* Na2BaSrB2O6 [Cm], +2% biaxial strain in the (100) plane: PET-OMAD-S (machine-learned potential) volume 13.1 Å^3/atom
* rhombohedral AgIn2F7 [R-3m]: r²SCAN volume 13.3 Å^3/atom
* trigonal Ga8P4As3Sb [P3m1], [11-20] axis strained uniaxially by +2%: r²SCAN lattice parameter a 3.958 angstrom, c-axis length 26.08 angstrom, volumetric mass density 4.764 g/cm³, mean nearest-neighbour distance 2.403 angstrom, average transverse strain -0.444 %
* As4Te3 [R-3m], +1.6% biaxial strain in the (0001) plane: PBEsol calculated bandgap 0.00 eV
* tetragonal CaRuFeP2 [I-4m2]: WC volume 15.0 Å^3/atom
* SrSn3Ti4O12 [Amm2], at 8 GPa: r²SCAN harmonic mean of the directional hole effective masses 0.598 mₑ
* monoclinic CoFe4Ni3 [C2]: PBEsol calculated bandgap 0.00 eV
* monoclinic MgHgZn2TeSe3 [Cm], (001) plane strained biaxially by -1.5%: PBEsol CBM effective mass 0.09 mₑ